First-principles data

a bilayer of PtSSe (S-Pt-Se from the bottom) on PtS2 in AbC BaC stacking, sites lettered from the bottom, anions in capitals, strained to a common lattice by r²SCAN+rVV10 (remark: not checked against measurements) => VBM energy at 0.25 of the way from Γ to K, with the vacuum level above the slab set to zero -5.389 eV, fraction of the VBM state localized on layer 1 from the bottom 39 %, fraction of the VBM state localized on layer 2 from the bottom 61 %, conduction band edge at a fraction 0.50 of the Γ→M path, referenced to the vacuum level above the slab -4.267 eV, contribution of layer 1 from the bottom to the conduction band minimum 49 %, contribution of layer 2 from the bottom to the conduction band minimum 51 %
ZrS$_2$ monolayer on a polar CuGaP$_2$Se$_6$ monolayer, √3×√3 on 1×1 cells, rotated by 30°, the polar layer strained to fit, the polar layer's dipole away from ZrS2, which lies on its side without the Cu by rev-vdW-DF2 (remark: not checked against measurements) => VBM relative to the vacuum level above -5.991 eV, conduction band minimum relative to the top vacuum level -5.503 eV
PtSSe(S-Pt-Se)/SnS$_2$ in AbC AbC stacking, PtSSe on top and its atoms listed from the bottom, sites lettered from the bottom, anions in capitals, strained to a common lattice by DFT-LDA (remark: not checked against measurements) => VBM relative to the vacuum level above -5.377 eV, conduction band minimum relative to the top vacuum level -4.819 eV
bilayer of MoSiGeN4 (N-Si-N-Mo-N-Ge-N from the bottom) on MoSi2N4 in AbBcBbA BcCaCcB stacking, sites lettered from the bottom, anions in capitals, strained to a common lattice by rev-vdW-DF2 (remark: not checked against measurements) => VBM relative to the vacuum level above -5.910 eV, conduction band minimum relative to the top vacuum level -4.515 eV
5-layer stack of InSe in AbbA BccB CaaC AbbA CaaC stacking, sites lettered from the bottom, anions in capitals by HSE06 on r²SCAN+rVV10 geometries (remark: not checked against measurements) => VBM vs. upper vacuum level (at 0.09 of Γ→M) -5.878 eV, fraction of the VBM state localized on layer 1 from the bottom 10 %, fraction of the VBM state localized on layer 2 from the bottom 25 %, fraction of the VBM state localized on layer 3 from the bottom 32 %, fraction of the VBM state localized on layer 4 from the bottom 24 %, fraction of the VBM state localized on layer 5 from the bottom 9 %
6-layer stack of WSe$_2$ in AbA BcB CaC AbA BcB AbA stacking, sites lettered from the bottom, anions in capitals by rev-vdW-DF2 with spin-orbit coupling (remark: not checked against measurements) => valence-band maximum (VBM) at Γ vs. vacuum above the slab -5.021 eV, fraction of the VBM state localized on layer 1 from the bottom 0.00 %, fraction of the VBM state localized on layer 2 from the bottom 2 %, fraction of the VBM state localized on layer 3 from the bottom 10 %, fraction of the VBM state localized on layer 4 from the bottom 34 %, fraction of the VBM state localized on layer 5 from the bottom 44 %
MoS$_2$, 6 layers, stacking sequence AbA/BcB/CaC/AbA/CaC/BcB, sites lettered from the bottom, anions in capitals by rev-vdW-DF2 with spin-orbit coupling (remark: not checked against measurements) => valence-band maximum (VBM) at Γ vs. vacuum above the slab -5.430 eV, fraction of the VBM state localized on layer 1 from the bottom 1 %, fraction of the VBM state localized on layer 2 from the bottom 6 %, fraction of the VBM state localized on layer 3 from the bottom 26 %, fraction of the VBM state localized on layer 4 from the bottom 42 %, fraction of the VBM state localized on layer 5 from the bottom 22 %
2D TiOCl$_2$ (monolayer, NbOI$_2$ prototype), relaxed from a polar start by DFT (r2SCAN) (remark: not checked against measurements; another form is lower than the polar one) => VBM relative to the vacuum level above -8.043 eV, conduction band minimum relative to the top vacuum level -5.622 eV
α-In$_2$Se$_3$-type monolayer of AlInSe$_2$Te with Se-Al-Te-In-Se stacking from the bottom, relaxed from a polar start, fourfold metal below and sixfold above by r²SCAN+rVV10 (remark: not checked against measurements; another form is lower than the polar one) => valence-band maximum (VBM) at Γ vs. vacuum above the slab -5.635 eV, vacuum-aligned CBM at the Gamma point (top-side vacuum reference) -5.286 eV
heterobilayer of PtSSe over HfS$_2$, stacked AbC BaC, with atomic planes S, Pt, Se from the bottom up in the upper layer, sites lettered from the bottom, anions in capitals, strained to a common lattice by rev-vdW-DF2 (remark: not checked against measurements) => VBM relative to the vacuum level above -5.595 eV, conduction band minimum relative to the top vacuum level -4.849 eV
an SnS-type monolayer of Pb2STe (Pb and S above, Pb and Te below), relaxed from a polar start by DFT-LDA (remark: not checked against measurements) => VBM relative to the vacuum level above -4.331 eV, conduction band minimum relative to the top vacuum level -3.465 eV
2D NbOBr$_2$ (monolayer, NbOI$_2$ prototype), at -1% biaxial strain, relaxed from a polar start by r²SCAN+rVV10 (remark: not checked against measurements) => valence band maximum relative to the vacuum above (at X) -6.025 eV, CBM energy at the Y point referenced to the top-surface vacuum level -4.954 eV
antiparallel AbC BaaB stacking of a GaSe-prototype AlSe layer on a ZrS$_2$ layer, sites lettered from the bottom, anions in capitals, strained to a common lattice by optB86b-vdW (remark: not checked against measurements) => VBM relative to the vacuum level above -6.018 eV, conduction band minimum relative to the top vacuum level -5.369 eV
heterobilayer of SnSSe over HfSe$_2$, stacked AbC BaC, with atomic planes S, Sn, Se from the bottom up in the upper layer, sites lettered from the bottom, anions in capitals, strained to a common lattice by r²SCAN+rVV10 (remark: not checked against measurements) => valence-band maximum (VBM) at Γ vs. vacuum above the slab -5.679 eV, fraction of the VBM state localized on layer 1 from the bottom 100 %, fraction of the VBM state localized on layer 2 from the bottom 0.00 %, E$_C$(M) − E$_{vac}$,top -5.106 eV, contribution of layer 1 from the bottom to the conduction band minimum 13 %, contribution of layer 2 from the bottom to the conduction band minimum 87 %
parallel bilayer of GaSe-type AlSe on GaSe in AbbA CaaC stacking, sites lettered from the bottom, anions in capitals, strained to a common lattice by optB86b-vdW (remark: not checked against measurements) => VBM relative to the vacuum level above -5.666 eV, conduction band minimum relative to the top vacuum level -4.070 eV
monolayer AgAlP$_2$S$_6$ in the CuInP$_2$S$_6$ structure, relaxed from a polar start, dipole pointing up by DFT-LDA (remark: not checked against measurements; it has no polar well) => VBM relative to the vacuum level above -5.886 eV, conduction band minimum relative to the top vacuum level -3.852 eV
parallel-stacked bilayer H-WTe$_2$ (AbA BcB), sites lettered from the bottom, anions in capitals by optB86b-vdW (remark: not checked against measurements) => VBM relative to the vacuum level above -4.858 eV, conduction band minimum relative to the top vacuum level -3.774 eV
5-layer stack of H-MoTe2 in AbA BcB CaC AbA CaC stacking, sites lettered from the bottom, anions in capitals by r²SCAN+rVV10 (remark: not checked against measurements) => valence-band maximum (VBM) at Γ vs. vacuum above the slab -4.974 eV, fraction of the VBM state localized on layer 1 from the bottom 0.00 %, fraction of the VBM state localized on layer 2 from the bottom 6 %, fraction of the VBM state localized on layer 3 from the bottom 32 %, fraction of the VBM state localized on layer 4 from the bottom 49 %, fraction of the VBM state localized on layer 5 from the bottom 12 %
van der Waals bilayer of monolayer H-WTe$_2$ on polar monolayer CuInP$_2$S$_6$, √3×√3 on 1×1 cells, rotated by 30°, the polar layer strained to fit, the polar layer's dipole towards H-WTe2, which lies on its side with the Cu by r²SCAN+rVV10 (remark: not checked against measurements) => E$_{VBM}$ referred to the vacuum level above, at Γ after zone folding into the supercell BZ -4.888 eV, fraction of the VBM state localized on layer 1 from the bottom 0.00 %, fraction of the VBM state localized on layer 2 from the bottom 100 %, energy of the conduction band bottom at the supercell zone center relative to the top-side vacuum -3.829 eV, contribution of layer 1 from the bottom to the conduction band minimum 94 %, contribution of layer 2 from the bottom to the conduction band minimum 6 %
a bilayer of MoSiGeN4 (N-Ge-N-Mo-N-Si-N from the bottom) on WSi2N4 in AbBcBbA CbBaBbC stacking, sites lettered from the bottom, anions in capitals, strained to a common lattice by DFT-LDA (remark: not checked against measurements) => VBM relative to the vacuum level above -4.724 eV, conduction band minimum relative to the top vacuum level -3.935 eV
a bilayer of GaSe-type GaInSe2 (Se-In-Ga-Se from the bottom) on GaSe-type GaInSe2 (Se-Ga-In-Se from the bottom) in AbbA BccB stacking, sites lettered from the bottom, anions in capitals by DFT-LDA (remark: not checked against measurements) => VBM relative to the vacuum level above -5.598 eV, conduction band minimum relative to the top vacuum level -4.520 eV
a bilayer of H-WSTe (Te-W-S from the bottom) on H-WSTe (S-W-Te from the bottom) in AbA CbC stacking, sites lettered from the bottom, anions in capitals by r²SCAN+rVV10 (remark: not checked against measurements) => valence-band maximum (VBM) at Γ vs. vacuum above the slab -5.879 eV, fraction of the VBM state localized on layer 1 from the bottom 50 %, fraction of the VBM state localized on layer 2 from the bottom 50 %, E$_{CBM}$(0.59 Γ→K) − E$_{vac}$ (top side) -4.642 eV, contribution of layer 1 from the bottom to the conduction band minimum 50 %, contribution of layer 2 from the bottom to the conduction band minimum 50 %
a bilayer of GaSe-type GaInSe2 (Se-In-Ga-Se from the bottom) on ZrSe2 in AbC AccA stacking, sites lettered from the bottom, anions in capitals, strained to a common lattice by HSE06 on r²SCAN+rVV10 geometries (remark: not checked against measurements) => valence-band maximum (VBM) at Γ vs. vacuum above the slab -5.987 eV, fraction of the VBM state localized on layer 1 from the bottom 97 %, fraction of the VBM state localized on layer 2 from the bottom 3 %, E$_C$(M) − E$_{vac}$,top -4.665 eV, contribution of layer 1 from the bottom to the conduction band minimum 99 %, contribution of layer 2 from the bottom to the conduction band minimum 1 %
a 4-layer stack of GaSe in AbbA BaaB AbbA BaaB stacking, sites lettered from the bottom, anions in capitals by r²SCAN+rVV10 (remark: not checked against measurements) => VBM energy at 0.07 of the way from Γ to K, with the vacuum level above the slab set to zero -5.504 eV, fraction of the VBM state localized on layer 1 from the bottom 14 %, fraction of the VBM state localized on layer 2 from the bottom 36 %, fraction of the VBM state localized on layer 3 from the bottom 36 %, fraction of the VBM state localized on layer 4 from the bottom 14 %, vacuum-aligned CBM at the Gamma point (top-side vacuum reference) -3.779 eV
bilayer of GaSe-type Ga2SSe (Se-Ga-Ga-S from the bottom) on ZrS2 in AbC BaaB stacking, sites lettered from the bottom, anions in capitals, strained to a common lattice by DFT-LDA (remark: not checked against measurements) => VBM relative to the vacuum level above -6.200 eV, conduction band minimum relative to the top vacuum level -5.763 eV
a bilayer of GaSe-type Ga2SSe (S-Ga-Ga-Se from the bottom) on GaS in AbbA CbbC stacking, sites lettered from the bottom, anions in capitals, strained to a common lattice by DFT-LDA (remark: not checked against measurements) => VBM relative to the vacuum level above -5.779 eV, conduction band minimum relative to the top vacuum level -3.936 eV
ML NbOI$_2$ (NbOI$_2$ structure), at +4% strain along the halogen-bridged axis with the other axis held, relaxed from a polar start by PBEsol with spin-orbit coupling (remark: not checked against measurements; it has no polar well) => valence band maximum relative to the vacuum above (at X) -5.154 eV, vacuum-aligned CBM at the Gamma point (top-side vacuum reference) -4.632 eV
monolayer GaS on a polar monolayer of CuGaP2Se6, √3×√3 on 1×1 cells, rotated by 30°, the polar layer strained to fit, the polar layer's dipole towards GaS, which lies on its side with the Cu by r²SCAN+rVV10 (remark: not checked against measurements) => E$_{VBM}$ referred to the vacuum level above, at Γ after zone folding into the supercell BZ -5.453 eV, fraction of the VBM state localized on layer 1 from the bottom 100 %, fraction of the VBM state localized on layer 2 from the bottom 0.00 %, energy of the conduction band bottom at the supercell zone center relative to the top-side vacuum -4.103 eV, contribution of layer 1 from the bottom to the conduction band minimum 92 %, contribution of layer 2 from the bottom to the conduction band minimum 8 %
monolayer AgGaP$_2$S$_6$ in the CuInP$_2$S$_6$ structure, relaxed from a polar start by DFT (PBEsol) (remark: not checked against measurements; it has no polar well) => VBM relative to the vacuum level above -5.743 eV, conduction band minimum relative to the top vacuum level -4.354 eV
bilayer of ZrSSe (S-Zr-Se from the bottom) on ZrSSe (Se-Zr-S from the bottom) in AcB AcB stacking, sites lettered from the bottom, anions in capitals by DFT-LDA (remark: not checked against measurements) => VBM relative to the vacuum level above -5.912 eV, conduction band minimum relative to the top vacuum level -5.536 eV
monolayer of SnS-type Sn$_2$STe whose upper sublayer holds Sn and S and whose lower sublayer holds Sn and Te, relaxed from a polar start by DFT-LDA (remark: not checked against measurements) => VBM relative to the vacuum level above -4.232 eV, conduction band minimum relative to the top vacuum level -3.624 eV
parallel bilayer of Sb2Te3 in AbCaB CaBcA stacking, sites lettered from the bottom, anions in capitals by DFT-LDA (remark: not checked against measurements) => VBM relative to the vacuum level above -4.834 eV, conduction band minimum relative to the top vacuum level -4.485 eV